Computed values

| Crystal | Symmetry | Functional | ρ_calc [g/cm^3] | Decomposition energy ΔEd (compound minus competing phases) [meV/atom] | Crystal binding energy relative to isolated atoms [eV/atom] |
|---|---|---|---|---|---|
| LiLaTi2O6 | C2/m, monoclinic | DFT-r2SCAN | 4.32 | 71 | 6.49 |